Computed values

formula, symmetry, case, functional, remark, result
tetragonal La5Ru2Sn intermetallic, "I4/mcm, no. 140", "(110) facet, outermost layer half a layer of La4Ru2, subsurface Ru", r2SCAN meta-GGA, -, work function 2.58 eV
tetragonal Ti2VIn intermetallic, "P4/mmm, no. 123", "(101) facet, outermost layer half a layer of V, subsurface Ti", r2SCAN meta-GGA, -, outer atoms move out from slab middle (V) -0.15 Å
orthorhombic barium magnesium fluoride Ba6Mg7F26, "Immm, no. 71", "(001) facet, outermost layer Mg, subsurface 4 F and 3 Ba, from the bulk band edges", HSE06 hybrid DFT, -, ionization potential 9.35 eV
tetragonal Au2Be intermetallic, "I4/mmm, no. 139", "(001) facet, outermost layer Au, subsurface Be", r2SCAN meta-GGA, -, outer atoms move out from slab middle (Au) 0.06 Å
beta-Si3N4, P63/m, C on N's site next to Ti on Si's site, r2SCAN meta-GGA, -, transition level above valence band (+1/0) 0.44 eV; transition level above valence band (0/-1) 1.05 eV; transition level above valence band (-1/-2) 4.33 eV
orthorhombic SSbSc2, "Pnma, no. 62", -, r2SCAN meta-GGA, -, volume 22.1 Å³ per atom
orthorhombic scandium indium sulfide Sc3InS, "Pnma, no. 62", "(001) facet, outermost layer half a layer of In, subsurface Sc", r2SCAN meta-GGA, -, mean surface energy 1.37 J/m²; mean tensile surface stress averaged over directions 1.1 N/m
tetragonal Cd3O5Si, "P4/nmm, no. 129", Vac_{Si} defect, r²SCAN with HSE06 band edges, further charges may be stable, zero phonon line (hole capture at charge +1) 1.52 eV; relaxation energy (hole capture at charge +1) 0.81 eV; mean phonon energy (hole capture at charge +1) 77 meV; lower bound on the Huang Rhys factor (hole capture at charge +1) 10.6; classical barrier to nonradiative capture (hole capture at charge +1) 0.15 eV; emission peak if radiative (hole capture at charge +1) 0.70 eV